- BaAuNiSn2, (100) film, ~9 Å thick, indexed on the ordered crystal's axes: optB86b-vdW average DOS within approximately ±0.2 eV of the Fermi level 0.717 states/eV per atom
- CrRu2Zn (space group P4/mmm), (110) slab, slab thickness = 4.1 Å: HSE06 average DOS within approximately ±0.2 eV of the Fermi level 0.417 states/eV per atom
- BaRh2GeP, (100) film, thickness ≈ 8 Å, Ru substituted for the outermost Rh: HISS average DOS within approximately ±0.2 eV of the Fermi level 0.276 states/eV per atom
- Y4Ru2Ag (space group R-3m), (0001) slab, slab thickness = 7.7 Å: PBEsol average DOS within approximately ±0.2 eV of the Fermi level 0.567 states/eV per atom
- Ta2VMo3 (space group P4/mmm), (110) surface, 8.9 Å film: HSE06 average DOS within approximately ±0.2 eV of the Fermi level 0.684 states/eV per atom
- Ir3Zn7 (space group C2/m), (010) slab, slab thickness = 7.7 Å: PBEsol average DOS within approximately ±0.2 eV of the Fermi level 0.388 states/eV per atom
- Hf5Pd3 (space group P4/mmm), (110) slab, slab thickness = 9.1 Å: r²SCAN+SOC average DOS within approximately ±0.2 eV of the Fermi level 0.750 states/eV per atom
- TaCu5 (space group P4/mmm), (101) surface, 10.5 Å film: PBEsol average DOS within approximately ±0.2 eV of the Fermi level 0.456 states/eV per atom
- AgGa4Al3 (space group C2/m), (010) surface, 5.8 Å film: r2SCAN average DOS within approximately ±0.2 eV of the Fermi level 0.357 states/eV per atom
- HfNbSn (space group I4/mmm), (001) slab, slab thickness = 15.2 Å: LDA average DOS within approximately ±0.2 eV of the Fermi level 0.516 states/eV per atom
- Mg3Ir2RhGa3 (space group P-62m), (10-10) slab, slab thickness = 6.3 Å: MS1 average DOS within approximately ±0.2 eV of the Fermi level 0.414 states/eV per atom
- Y2CoAl (space group P4/mmm), (110) slab, slab thickness = 9.6 Å: r2SCAN average DOS within approximately ±0.2 eV of the Fermi level 0.642 states/eV per atom, spin polarisation near the Fermi level -15.75 %, maximum local spin moment 1.645 μ_B
- Pt5Al (space group Cmmm), (010) slab, slab thickness = 5.8 Å: BEEF-vdW average DOS within approximately ±0.2 eV of the Fermi level 0.858 states/eV per atom
- RuRh3 (space group P63/mmc), (0001) slab, slab thickness = 6.5 Å: r2SCAN (remark: doubtful) average DOS within approximately ±0.2 eV of the Fermi level 1.881 states/eV per atom
- YPd2Si (space group P63/mmc), (10-10) surface, 7.3 Å film: r²SCAN+rVV10 average DOS within approximately ±0.2 eV of the Fermi level 0.715 states/eV per atom
- Co3Pd (space group I4/mmm), (100) slab, slab thickness = 3.6 Å: HISS average DOS within approximately ±0.2 eV of the Fermi level 0.285 states/eV per atom, spin polarisation near the Fermi level -1.97 %, maximum local spin moment 2.037 μ_B